Crystal & System & Method & Remark & Result \\
\hline
clean (2 × 1) Si(001) surface & band of the antisymmetric Ge-H stretch of GeH2 bonded to two Ge (mixed with the Ge-H stretch of GeH2 bonded to Ge; one mode per cell) at the reacting site after the step Ge2H6(g) → Ge2H5* + H* (at the two atoms of one dimer (bare Ge and bare Ge)), 2.4 nm² surface cell & rev-vdW-DF2 & the product may have lower forms & mean bond distance of the stretching bonds 1.544 Å \\
Q³ α-cristobalite SiO2(101) surface (4.9 SiOH nm⁻²) & band of the symmetric C-H stretch of CH3 bonded to C (one mode per cell) at the reacting site after the step O-H* + Hf(MeCp)2Me(OMe) → O-Hf(MeCp)Me(OMe)* + MeCpH, 1.6 nm² surface cell & DFT (PBEsol) & the product may have lower forms & mean bond distance of the stretching bonds 1.104 Å \\
bare molybdenum (110) substrate & band of the Al-C stretch of CH3 bonded to Al (mixed with the rock of CH3 bonded to Al; one mode per cell) at the reacting site after the step AlMe2(OiPr) → AlMe(OiPr)* + Me*, 1.1 nm² surface cell & DFT (PBEsol) & the product may have lower forms & mean bond distance of the stretching bonds 1.966 Å \\
amorphous InGaZnO4 with 6.9 OH per nm² & band of the Ga-O stretch of OH bonded to Ga (one mode per cell) at the reacting site after the step O-SiH2(NEt2)* + H2O → O-SiH2(OH)* + HNEt2 (earlier: SiH2(NEt2)2 binds at O-H and loses NEt2 as HNEt2), 1.2 nm² cell & r2SCAN+rVV10 & one small patch, and a learned potential made the glass; the product may have lower forms & mean bond distance of the stretching bonds 1.833 Å; Cartesian interatomic force constant along the bond 15.6 eV/Å² \\
bare ruthenium (0001) substrate & band of the C-H stretch of CH3 bonded to C (the lower in wavenumber of 2 such; 2 modes per cell) at the reacting site after the step SiH3(NiPr2) → SiH3* + NiPr2*, 1.0 nm² surface cell & r2SCAN+rVV10 & the product may have lower forms & mean bond distance of the stretching bonds 1.105 Å; Cartesian interatomic force constant along the bond 26.2 eV/Å² \\
β-Si3N4(0001) with surface densities of 6.0 nm⁻² for NH2 and 6.0 nm⁻² for NH & band of the C-C stretch of CH3 bonded to C (mixed with the Si-N stretch of NH bonded to Hf and Si; N-C stretch of CH2 bonded to C and N; the lower in wavenumber of 2 such; one mode per cell) at the reacting site before the step N-Hf(NH2)(NEtMe)2* + NH3 → N-Hf(NH2)2(NEtMe)* + HNEtMe (earlier: Hf(NEtMe)4 binds at N-H and loses NEtMe as HNEtMe, then NH3 replaces the grafted group's NEtMe with NH2, releasing HNEtMe), 1.5 nm² surface cell & rev-vdW-DF2 & - & mean bond distance of the stretching bonds 1.535 Å \\
α-Al2O3(0001) (hydroxylated, bridging OH: 15.3 nm⁻²) & band of the Al-O stretch of OH bonded to two Al (one mode per cell) at the reacting site after the step O-H* + O-SiMe2(NMe2)* → (O)2SiMe2* + HNMe2 (earlier: SiMe2(NMe2)2 binds at O-H and loses NMe2 as HNMe2), 1.4 nm² surface cell & rev-vdW-DF2 & the product may have lower forms & mean bond distance of the stretching bonds 1.825 Å \\
bare AlN(10-10) & band of the antisymmetric Al-N stretch of N bonded to three Al and Si (mixed with the skeletal bend at Al bonded to four N; the higher in wavenumber of 2 such; 2 modes per cell) at the reacting site after the step SiMe3(NMe2) → SiMe3* + NMe2*, 0.9 nm² cell & DFT (PBEsol) & the product may have lower forms & mean bond distance of the stretching bonds 1.931 Å \\
HfO2(-111) (monoclinic, hydroxylated, terminal OH 2.3/nm², bridging OH 2.3/nm²) & band of the Ru-O stretch of OH bonded to Hf and Ru (mixed with the bend of OH bonded to Hf and Ru; one mode per cell) at the reacting site after the step O-H* + Ru(EtCp)(dmpd) → O-Ru(EtCp)* + Hdmpd (dmpd = 2,4-dimethylpentadienyl), 1.3 nm² surface cell & DFT (PBEsol) & the product may have lower forms & mean bond distance of the stretching bonds 2.075 Å \\
bare Rh(111) & band of the N-N stretch of NH2 bonded to N and Rh (mixed with the wag of NH2 bonded to N and Rh; one mode per cell) at the reacting site after the step N2H4 → NHNH2* + H* (N2H4 dissociates at a bond to H), 1.0 nm² cell & r2SCAN+rVV10 & the product may have lower forms & mean bond distance of the stretching bonds 1.442 Å; Cartesian interatomic force constant along the bond 17.0 eV/Å²; portion of the band attributable to the stated motion 68 % \\
zinc-blende ZnS(110), with one H2S for each top Zn, a third of them split into SH and H & band of the Si-S stretch of SH bonded to Si and Zn (one mode per cell) at the reacting site after the step S-H* + SiMe3(NMe2) → S-SiMe3* + HNMe2, 1.2 nm² cell & r2SCAN+rVV10 & the product may have lower forms & mean bond distance of the stretching bonds 2.216 Å; Cartesian interatomic force constant along the bond 8.1 eV/Å² \\
bare buckled-dimer Ge(100)-p(2×2) surface & band of the antisymmetric Si-C stretch of CH3 bonded to Si (mixed with the rock of CH3 bonded to Si; one mode per cell) at the reacting site after the step SiMe3(NMe2) → SiMe3* + NMe2*, 1.3 nm² surface cell & DFT (PBEsol) & the product may have lower forms & mean bond distance of the stretching bonds 1.876 Å \\
bare iridium (111) substrate & band of the Ir-F stretch of F bonded to Ir and Mo (2 modes per cell) at the reacting site after the step MoF6 → MoF5* + F*, 1.0 nm² surface cell & DFT (PBEsol) & the product may have lower forms & mean bond distance of the stretching bonds 2.100 Å \\
4H-SiC(0001), with one OH on each top Si atom & band of the antisymmetric C-H stretch of CH3 bonded to N (the lower in wavenumber of 2 such; 7 modes per cell) at the reacting site after the step O-H* + Hf(NMe2)4 → O-Hf(NMe2)3* + HNMe2, 1.0 nm² cell & rev-vdW-DF2 & an idealized termination; the product may have lower forms & mean bond distance of the stretching bonds 1.111 Å \\